DFT results

Si3CGe2 in Cm | GGA-PBEsol | N(E) within ~0.4 eV of E_F: 0.145 states/eV per atom
YRe2SiB in Cmcm | r2SCAN+rVV10 | N(E) within ~0.4 eV of E_F: 0.476 states/eV per atom
InH2F in P4/mmm, oxygen atom occupying a fluorine lattice site, 1 of 8 replaced | LDA | N(E) within ~0.4 eV of E_F: 0.099 states/eV per atom
MoCoNiSi3 in R3m, Fe substituting for Co, 14.3% Fe | GGA-PBEsol (remark: doubtful: the average over energy may be far from the value at the Fermi level itself, and can even change the other way) | N(E) within ~0.4 eV of E_F: 0.513 states/eV per atom
Fe7Co4Ni3 in P4/mmm | vdW-DF-cx | N(E) within ~0.4 eV of E_F: 1.075 states/eV per atom | electron spin polarization in an energy window around E_F: -68.71 % | largest on-site spin moment: 2.685 Bohr magnetons
RuNi in R-3m, platinum atom occupying a nickel lattice site, 25% platinum-substituted, -0.8% equibiaxial strain in (0001) ∥ cubic {111} | GGA-PBE | N(E) within ~0.4 eV of E_F: 1.321 states/eV per atom
Hf3Nb3C5 in Cm, boron atom occupying a carbon lattice site (site 1 of 3), 6.67% B substitution | LDA | N(E) within ~0.4 eV of E_F: 0.315 states/eV per atom
FeB4 (iron tetraboride) in Pnnm, phosphorus atom occupying a boron lattice site (6-fold site), 6.25% P substitution | GGA-PBEsol | N(E) within ~0.4 eV of E_F: 0.435 states/eV per atom
Si2CGe in P3m1 | rVV10 | N(E) within ~0.4 eV of E_F: 0.235 states/eV per atom
Ga3V3N8 in P-6 | GGA-PBEsol (remark: doubtful) | N(E) within ~0.4 eV of E_F: 0.145 states/eV per atom
MoPt2Si3 in Pmc21 | WC | N(E) within ~0.4 eV of E_F: 0.215 states/eV per atom
4H-BaRuO3 in P63/mmc, Sb substituting for Ru, 1 in 8 | optB88-vdW | N(E) within ~0.4 eV of E_F: 0.545 states/eV per atom